| formula | space group | system | functional | remark | result |
|---|---|---|---|---|---|
| single Ti atom adsorbed on Rh(100) | - | - | r²SCAN+rVV10 | the program warned about an electronic state | shortest distance to an Rh atom at the most stable adsorption site 2.38 angstrom; z_ad − z_top(clean) at the lowest-energy site 1.49 angstrom; Bader charge at the most stable site 1.29 e; unsigned Hirshfeld spin moment of the adatom in its ground-state adsorption site 0.00 Bohr magnetons |
| wurtzite AlN | #186 | Cr_Al center, Q = 0, S = 3/2, point group ~Cs | r²SCAN on HSE06 geometries | - | total spin population on the Al atoms 0.11 electrons; total spin population on the Cr atoms 2.73 electrons; total spin population on the N atoms 0.16 electrons |
| Ga-for-Si substitution near the SiO2/Si3N4 interface | - | 1.1 Å into the amorphous SiO2 from interface 2, at a site bonded to 1 N + 3 O, Fermi level at the VBM of amorphous Si3N4, against α-Ga and Si | r2SCAN meta-GGA | one site in one model; not checked against measurements | defect formation energy in charge state -1 3.83 eV |
| amorphous indium gallium oxide with an atomic In:Ga ratio of 2:1 | - | In atom (bonded to 6 O; 3.67 Å from the defect) (the lower in coupling of 2 such) at an O vacancy (charge 0; the missing O was bonded to 2 In and 1 Ga; nearest metals In at 1.6 Å, Ga at 1.7 Å, In at 2.6 Å, In at 3.3 Å and In at 3.6 Å) | HSE06 on r²SCAN geometries | such values missed their lab check, which had only other elements; a learned potential made the glass; the sign means little, as η is near 1 | ¹¹⁵In NQCC (C_Q) 222 MHz |